Computed values

Formula  System  Method  Remark  Result
dried amorphous SiO2, with strained, exposed Si and 1.4 free OH per nm²  surface O atom (bonded to H and Si; 0.3 Å below the surface's top heavy atom; one of 2 alike)  PBEsol ΔSCF on r2SCAN+rVV10 geometries  its lab check passed, but had no case like this; one small patch, and a learned potential made the glass; the surface is metastable, as it has a lower form  O 1s photoelectron peak position on a vacuum-referenced binding-energy scale calibrated with one experimental line 538.63 eV; oxygen 1s core-electron binding energy shift (ΔCEBE) from the same level in the substrate 0.46 eV
clean m-HfO2(-111)  surface O atom (bonded to 2 Hf, and to Si of the adsorbate; 0.1 Å above the adsorbate-free surface's top heavy atom) beside reacted SiCl4 (split into Cl3Si (on Hf and O) and Cl (on Hf)), coverage 0.76 per nm²  HSE06 ΔSCF on r2SCAN+rVV10 geometries  its lab check passed, but had no case like this; other products may be lower  O 1s core-electron binding energy (CEBE) from the adsorbate-free substrate's vacuum level on a scale anchored to one measured line 537.03 eV; oxygen 1s core-electron binding energy shift (ΔCEBE) from the same level in the substrate 1.54 eV